{"compound": "ordered VTa₀.₅Nb₀.₅N₂", "space_group": "No. 156", "method": "PBEsol", "N(E) within ~0.2 eV of EF [states/eV per atom]": 0.553}
{"compound": "MgNdPtGe2", "space_group": "I-4m2", "method": "PET-OMat-S (machine-learned potential)", "C44 [GPa]": 53.17, "polycrystalline Poisson's ratio ν (Hill average)": 0.276, "isotropic aggregate VP [km s⁻¹]": 4.287, "vt (polycrystal) [km s⁻¹]": 2.383, "θD^el [K]": 292.2}
{"compound": "ordered ScZn₂Al₀.₅Ga₁.₅", "space_group": "No. 21", "system": "in the unit cell of Y₂Zn₄AlGa₃", "method": "PET-OMat-S (machine-learned potential)", "lowest zone-center optical phonon frequency (negative if imaginary) [1/cm]": 21.16}
{"compound": "BeCd4S5", "space_group": "I-4", "system": "at 2 GPa", "method": "r²SCAN", "lowest zone-center optical phonon frequency (negative if imaginary) [1/cm]": 61.31, "mean high-frequency relative permittivity": 5.456, "long-wavelength refractive index n∞ averaged over polarisation directions": 2.336, "birefringence (ne − no)": 0.010}
{"compound": "CrB3", "space_group": "R-3m", "system": "on the lattice of ReB3", "method": "HSE06", "remark": "doubtful: the average over energy may be far from the value at the Fermi level itself, and can even change the other way", "N(E) within ~0.2 eV of EF [states/eV per atom]": 0.120}
{"compound": "Li2HgSiSe4", "space_group": "I-42m", "method": "PBEsol", "directional harmonic mean hole mass ⟨1/mh*⟩⁻¹ [m₀]": 1.270, "GH [GPa]": 14.11, "E_Hill [GPa]": 37.61, "C11 [GPa]": 55.45, "C12 [GPa]": 37.59}
{"compound": "B2 NiAl", "method": "HSE06", "N(E) within ~0.4 eV of EF [states/eV per atom]": 0.300}
{"compound": "CaLaInSn", "space_group": "No. 216", "method": "BEEF-vdW", "formation enthalpy [eV per atom]": -0.6}
{"compound": "AgCuMgSnTe₄", "space_group": "No. 82", "system": "uniaxial [001] strain of -1%", "method": "MACE-MPA-0 (machine-learned potential)", "E_strained − E_unstrained [meV atom⁻¹]": 0.220, "σ_uniaxial (tensile > 0) [GPa]": -0.210}
{"compound": "Pb₂AlTaO₆", "space_group": "No. 225", "system": "pressurized to 3 GPa", "method": "SevenNet-0 (machine-learned potential)", "mean atomic volume [A^3/atom]": 12}
{"compound": "Nb₄Ag₃", "space_group": "No. 191", "method": "PBEsol", "N(E) within ~0.2 eV of EF [states/eV per atom]": 0.989, "GH [GPa]": 64.75, "E_Hill [GPa]": 172.7, "C11 [GPa]": 273.7, "C12 [GPa]": 153.6, "C13 [GPa]": 99.73}
{"compound": "MgIr₃", "space_group": "No. 44", "system": "biaxially strained by -2.25% in the (001) plane", "method": "r²SCAN", "mean atomic volume [A^3/atom]": 14}